rock-salt SnSb (Fm-3m) by LDA → density of states within about 0.4 eV of the Fermi level 0.417 states/eV per atom
TaRuO4 (#109) by OFR2 → density of states within about 0.4 eV of the Fermi level 0.346 states/eV per atom, spin polarisation near the Fermi level -7.58 %, largest spin moment on one atom 0.708 μB
Al8Zr3Y (#160) by r²SCAN+SOC → density of states within about 0.4 eV of the Fermi level 0.367 states/eV per atom
Mo2WTiSi8 (#47) by HSE → density of states within about 0.4 eV of the Fermi level 0.185 states/eV per atom
ZnHf2N (#12) by GGA-PBEsol → density of states within about 0.4 eV of the Fermi level 0.416 states/eV per atom
VW3Si2C6 (#156), at 5 GPa by HSE → density of states within about 0.4 eV of the Fermi level 0.346 states/eV per atom
Al2Ta3Ti3C4 (#156) by TPSS → density of states within about 0.4 eV of the Fermi level 0.310 states/eV per atom
Ca6Mg3CdAl2 (I4mm) by GGA-PBEsol → density of states within about 0.4 eV of the Fermi level 0.666 states/eV per atom, shear modulus (Hill average) 16.77 GPa, Young's modulus (Hill average) 42.75 GPa, highest zone-centre vibration of the computed cell 221.4 cm⁻¹, energy of mixing from Ca3Mg2Al and Ca3Cd2Al in the P4/mmm structure 1.264 meV/atom, Poisson's ratio (Hill average) 0.275
AuMgSrSiGe (#20) by BLYP → density of states within about 0.4 eV of the Fermi level 0.244 states/eV per atom
TiRhCoNi (Pmmm) by r²SCAN → density of states within about 0.4 eV of the Fermi level 0.588 states/eV per atom, spin polarisation near the Fermi level -51.95 %, highest zone-centre vibration of the computed cell 272.6 cm⁻¹, largest spin moment on one atom 1.686 μB, energy of mixing from TiRhCo2 and TiRhNi2 in the P4/mmm structure -58.86 meV/atom
Pd2VHf2 (#139) by LDA → density of states within about 0.4 eV of the Fermi level 0.865 states/eV per atom, spin polarisation near the Fermi level -3.16 %, largest spin moment on one atom 1.860 μB
Ta2ZrHfN2 (#74) by HSEsol → density of states within about 0.4 eV of the Fermi level 0.333 states/eV per atom, energy of mixing from ZrTaN and HfTaN in the P4/nmm structure 0.445 meV/atom